Simulation summary

Cd₄HgS₅ (Imm2) | WC | m_e* 0.08 mₑ
Ge₃Si₃N₈ (R3) | PBE+D3(BJ) | m_e* 0.35 mₑ
barium titanate (Pm3̄m), on the lattice of SrTiO3 | r2SCAN | m_e* 0.60 mₑ [experiment: unstrained BaTiO3 (P4mm): electron mass 6.5 m_e]
emplectite CuBiS₂ | RPBE (remark: doubtful: the k-points may have missed a band edge, or a crossing of bands) | m_e* 0.45 mₑ
SnSi₄Ge₅ (I4̄), -0.5% uniaxial strain along [001] | GLLB-SC (remark: doubtful) | m_e* 0.27 mₑ
orthorhombic MgGeN2 (Pna21), +2% biaxial strain in the (001) plane | vdW-DF-cx | m_e* 0.23 mₑ
PHF2 (P212121), -2.25% biaxial strain in the (001) plane | rev-vdW-DF2 (remark: doubtful) | m_e* 0.94 mₑ
LiScTe₂ (R3̄m) | PW91 | m_e* 0.48 mₑ
Sn₄Se₅S₃ (Cm), +1.5% uniaxial strain along [001] | PBE+D3(BJ) (remark: doubtful) | m_e* 0.44 mₑ
BaCaHf₂O₆ (I4̄2m) | optB86b-vdW | m_e* 0.83 mₑ
HfZrSi₂O₈ (I4̄m2), -1.6% uniaxial strain along [100] | PBEsol (remark: doubtful) | m_e* 1.77 mₑ
Ge₅SiN₈ (F4̄3m), +3% uniaxial strain along [111] | PBEsol | m_e* 0.40 mₑ
GaAl4Sb5 (I-4) | PBE | m_e* 0.06 mₑ
Al₃PAs₂ (C222₁) | PBE+D4 (remark: doubtful) | m_e* 0.37 mₑ
SiZr2TiO8 (C2/m) | r2SCAN | m_e* 1.08 mₑ
CsLiPb2Cl6 (P4/mmm) | LAK | m_e* 0.66 mₑ
AlGaP₂ (P3m1) | PBE (remark: doubtful) | m_e* 0.29 mₑ
Pb₄SSeTe₂ (Pm) | r2SCAN | m_e* 0.44 mₑ
Hf₂ZrO₆ (P3̄m1), at 5 GPa | r2SCAN | m_e* 1.08 mₑ
Ga₂SeS, two-dimensional (2D) nanosheet, +0.5% biaxial strain in its plane | r2SCAN | m_e* 0.47 mₑ
In₅Cl₉ (R3̄c), +2.4% biaxial strain in the (0001) plane, other dimensions held | LAK | m_e* 0.67 mₑ
ZrPtS₄ (C2/m) | SCAN | m_e* 0.41 mₑ
Ag₂CdSiSe₄ (Aem2) | PBEsol | m_e* 0.07 mₑ
CuGaCl₄ (Cmmm), at 4 GPa | PBEsol (remark: doubtful) | m_e* 0.48 mₑ